Formula & Method & Δz of Nb from the topmost clean-surface atoms (positive outward) [Å] & Nb off-centering distance [Å] & Shortest Nb–Co distance [Å] & Shortest Nb–Si distance [Å] & Bader charge on Nb [e] & Maximum host-atom displacement [Å] \\
\hline
Nb substituting for one Si atom at a depth of 1.9 Å in Co/Si-terminated CoSi$_{2}$(110) & rev-vdW-DF2 & -1.78 & 0.09 & 2.33 & 2.70 & 1.14 & 0.19 \\